DFT results

Compound	Symmetry	Case	experimental value	Method	Remark	Result
AgGaS$_{5}$Zn$_{3}$	P1	-	-	hybrid DFT (HSE06)	without LO-TO splitting	highest zone-center phonon frequency 369 cm⁻¹
Ga$_{2}$Mg$_{3}$Sr	P6/mmm	-	-	DFT (r2SCAN)	-	ratio of the second-greatest to the greatest of the three principal plasma energies 0.85; share of sunlight that a flat surface absorbs 29 %; plasmonic quality −ε1/ε2 at 1064 nm 0.60; reflectance at 1064 nm 75 %; contrast of the reflectance between polarisations at 1064 nm 6 points
monoclinic InO$_{4}$Ta	-	temperature: 300, grain: 20, mass of: Ta, mass: 114.8	-	Boltzmann equation in r2SCAN, with Ta's mass set to 114.8	-	mean lattice thermal conductivity in grains of 20 nm at 300 K by the Boltzmann equation in r2SCAN, with one element's mass changed 4.82 W/(m K)
B$_{3}$Fe$_{5}$	I4/mcm	-	-	DFT (r2SCAN)	-	density 7.21 g/cm³; energy above competing phases 11 meV/atom; cohesive energy 5.47 eV/atom; states at Fermi level 0.46 per eV per atom
ScP3O9	Cc	-	-	r2SCAN with independent particles and HSE06's gap, at 589 nm	-	birefringence at 589 nm, if that lies below the direct gap 0.017; refractive index at 589 nm, if that lies below the direct gap 1.60
Nd3Co2B2N3	I4/mmm	-	-	DFT (r2SCAN)	-	plasma energy in r2SCAN 2.66 eV; resistivity at 300 K of a square wire 8 nm wide in r2SCAN 70.2 μΩ cm; phonon-limited resistivity at 77 K by Ziman's formula 4.35 μΩ cm; Drude lifetime of the electrons at 300 K in r2SCAN 16.4 fs; rise of the phonon-limited resistivity with temperature at 300 K in r2SCAN 0.434 % per K; ratio of the highest to the lowest resistivity by direction in r2SCAN 1.42
Cl$_{2}$Cu$_{5}$O$_{12}$Se$_{4}$	P2$_{1}$/c	-	-	r2SCAN+U	-	shear modulus 20 GPa; Young's modulus 52 GPa
InSe$_{2}$	C2/m	-	-	r2SCAN with independent particles and HSE06's gap	-	spread of the onset of absorption between polarisations 0.16 eV; electronic permittivity by independent particles 9.71; limiting solar efficiency of a film 500 nm thick 13.8 %; absorption coefficient at 589 nm 15.02 per μm
ClDyO$_{3}$Sn	C2/m	-	-	r2SCAN+rVV10	-	bulk modulus 96 GPa
Si$_{3}$U (111) surface	Pm-3m	-	-	DFT (r2SCAN)	-	work function 3.83 eV
Hf3GeO8	P-43m	-	-	hybrid DFT (HSE06)	-	calculated band gap 6.14 eV
AlB$_{2}$BiO$_{6}$	C2	-	-	hybrid DFT (HSE06)	-	least vertical distance from the electrons' band to the next, near its edge, in HSE06, up to 5 eV 1.47 eV
AlSiSr	P-6m2	-	-	DFT (PBEsol)	-	shear modulus 42 GPa; Young's modulus 100 GPa
CsHO$_{4}$SiSr	P2$_{1}$	-	-	r2SCANh	-	calculated band gap 4.84 eV
RuSc$_{3}$Si$_{3}$	C2/m	spin-orbit: if heavy	-	anisotropic Eliashberg theory in r2SCAN	-	superconducting temperature by anisotropic Eliashberg theory in r2SCAN, with any correction for spin-orbit coupling 0.0 K
Al$_{4}$O$_{7}$Sr	C2/c	-	Al4O7Sr (C2/c): optical gap = 5.11 eV (powder, doped with 15% Dy3+, combustion synthesis, UV absorption)	hybrid DFT (HSE06)	-	calculated band gap 5.59 eV